With PBE0-D3(BJ)//ωB97X-D3(BJ), we obtain for the gas-phase ion-pair formation e⁻ + SiH2MeCl → SiHMeCl⁺ + H⁻ + e⁻ (remark: not checked against measurements) a 0 K thermochemical threshold energy of 10.45 eV.
With PBE0-D3(BJ)//ωB97X-D3(BJ), we obtain for the gas-phase dissociative ionization e⁻ + Ru(allyl)2(CO)2 → Ru(allyl)2(CO) + CO⁺ + 2 e⁻ (remark: not checked against measurements) a 0 K thermochemical threshold energy of 15.65 eV.